crystal, space group, system, theory, result
Ca₄TiSn₃Si₄O₂₀, P-1, "gap: HSE06, wavelength: 589, thickness: 500", "an independent-particle absorption spectrum (r2SCAN, shifted to HSE06's gap)", calculated energy of the absorption threshold above the fundamental gap 0.32 eV; refractive index at 589 nm 1.80; optical anisotropy Δn (589 nm) 0.056
TlCuTiS3, Cmc21, -, "r2SCAN+rVV10, harmonic", "lowest zone-center optical phonon frequency from r2SCAN (imaginary modes shown as negative) 31 cm⁻¹; maximum Γ-point phonon frequency ω_max (r²SCAN, no non-analytic term correction) 400 cm⁻¹; lowest phonon frequency at cell-doubling wave vectors from r2SCAN (negative values denote imaginary modes) 20 cm⁻¹; wavenumber of the largest imaginary mode at the r²SCAN level (written as negative, 0 if absent) 0 cm⁻¹; maximum phonon frequency (r2SCAN) 407 cm⁻¹; r²SCAN mean phonon frequency 188 cm⁻¹"
LiSrN, P4₂/mmc, -, B3LYP, static ε_r 12
AgInTeSe, I2₁2₁2₁, -, "strained cells' levels (r2SCAN, without spin-orbit coupling)", deformation potential constant E_1 for electrons 4.5 eV